interstitial oxygen at the asymmetric Σ27 grain boundary (1 4̄ 1)/(1̄1 4̄ 5) in body-centred cubic molybdenum (35.4° misorientation), site ranked 55 of 87 from the most stable by a learned potential, 0.79 solute atoms per nm²; DFT (PBEsol) (remark: not checked against measurements; the solute changed the boundary's structure); segregation energy from its most stable site in bulk Mo (negative if bound): -1.82 eV
bare W(110), C atom (in C2H4O; bonded to 3 H and C, and to W of the surface) of reacted acetic acid (split into C2H4O (on W) and O (on W)), coverage 0.88 per nm²; r2SCAN ΔSCF on r2SCAN+rVV10 geometries (remark: its lab check passed, but had no case like this; other products may be lower); core-level C 1s binding energy (from the Fermi level, calibrated to one measured line): 284.85 eV
amorphous SiO₂ with 4.1 OH/nm², reaction O-H* + Ru(EtCp)2 → O-Ru(EtCp)* + EtCpH (Ru(EtCp)2 = bis(ethylcyclopentadienyl)ruthenium) at a full inhibitor layer of acetylacetone (enol) (bound by Hacac → C5H7O2* + H*; 0.7 per nm²), 1.45 nm² cell; r2SCAN+rVV10 (remark: one patch of a glass that a learned potential made; the slab has a lower form); Bader charge of the reacting O atom at the transition state: -1.45 e; Bader charge of the reacting H atom at the transition state: 0.47 e; Bader charge of the reacting Ru atom at the transition state: 0.73 e; Bader charge of the reacting C atom at the transition state: -0.20 e
fifth transition state in the aqueous cleavage of the Si-N bond of Si(NH2)F2-NHSiH3 (a cluster model of silicon nitride) by water, 3 further explicit waters, in pure water, associative path; at this point: 2 H transfers; ωB97M-V/SMD//B3LYP-D4; Si-N Wiberg bond order (bond to the leaving group): 0.55; intrinsic atomic orbital charge on the central Si: 1.87 e; intrinsic atomic orbital charge on the leaving N: -1.05 e
wurtzite GaN, substitutional hydrogen impurity at the nitrogen site, neutral, H relaxed off the site, like an interstitial beside a vacancy, 1e20 defects/cm³; PBEsol (partly with r2SCAN force constants) + T-matrix and Boltzmann transport (remark: the same calculation in r2SCAN missed its lab check; from a small supercell, whose images affect the defect strongly); mean phonon-defect scattering rate from the force-constant change alone (1 THz): 0.61 ns⁻¹; mean phonon-defect scattering rate from the force-constant change alone (1.5 THz): 4.5 ns⁻¹; mean phonon-defect scattering rate from the force-constant change alone (2 THz): 30 ns⁻¹; mean phonon-defect scattering rate from the force-constant change alone (3 THz): 99 ns⁻¹; mean phonon-defect scattering rate from the force-constant change alone (4 THz): 75 ns⁻¹; mean phonon-defect scattering rate from the force-constant change alone (6 THz): 72 ns⁻¹
low-density non-crystalline InGaZnO₄ (mass density 4.75 g/cm³), O atom (bonded to 1 In and 2 Ga; 2.76 Å from the defect) at interstitial H (charge -1; as a hydroxyl; nearest metals Zn at 2.6 Å, Zn at 2.6 Å, In at 2.7 Å, Ga at 2.8 Å and Ga at 3.1 Å); DFT (r2SCAN) (remark: not checked against measurements; a learned potential made the glass; metals trap two of the electrons, and in HSE06 such forms are almost never as stable as charge +1; without the cell's charged background, about 0.2 eV higher per unit of positive charge; with the core hole its sign may differ); initial-state O 1s binding-energy shift (relative to its element's mean in the defect-free film): 0.47 eV; initial-state O 1s binding-energy shift (relative to the same atom without the defect): -0.07 eV
the gas-phase dissociation MoCpMe⁺ → MoCp⁺ + CH3; ωB97M-V//ωB97X-D3(BJ) (remark: not checked against measurements); dissociation energy at 0 K: 2.62 eV
non-crystalline In-Zn oxide of metal composition In:Zn = 1:1, O atom (bonded to 4 In; 2.99 Å from the defect) at an O vacancy holding two H (charge 0; as two H on metals; the missing O was bonded to 4 In; nearest metals In at 2.1 Å, In at 2.1 Å, In at 2.3 Å, In at 2.5 Å and In at 3.5 Å); LAK on r2SCAN geometries (remark: such values missed their lab check; a learned potential made the glass; includes a lasting rearrangement of the glass); quadrupole coupling C_Q of ¹⁷O: 1.58 MHz
N on O's site in amorphous In-Zn oxide (In:Zn = 2:1), at an O site originally bonded to Zn at 1.90 Å, In at 2.05 Å, In at 2.08 Å; HISS (remark: a learned potential made the glass; not checked against measurements, and a related check on crystals missed; a single hole may be bound too weakly; one site in one model; includes a lasting rearrangement of the glass); effective correlation energy U: 0.00 eV
HCOOH* + F* → HCOO* + HF* on Ir(211); optB88-vdW//rev-vdW-DF2 (remark: not checked against measurements); reaction energy (each species adsorbed separately): -0.33 eV
polar orthorhombic (Pca2_1) Hf₀.₅Zr₀.₅O₂, Ge on 3.12% of cation sites, uncompensated O vacancies on 1.56% of O sites, stress-free, one quasi-random Zr16Hf15GeO63 cell, uniform polarization reversal through the tetragonal structure; DFT (LDA) (remark: the same calculation in r2SCAN+rVV10 missed its lab check; real films switch at far lower fields); intrinsic coercive field from the path's steepest slope (forward): 14.4 MV/cm; intrinsic coercive field from the path's steepest slope (backward): 6.7 MV/cm
clean Co(0001), ordered monolayer of the thiol C2H6S (R-SH → RS* + ½ H2, R = ethyl), 4.76 molecules per nm², 1 per cell; optB88-vdW on rev-vdW-DF2 geometries (remark: not checked against measurements; noisy by about 0.05 eV); work function of the uncoated surface: 5.24 eV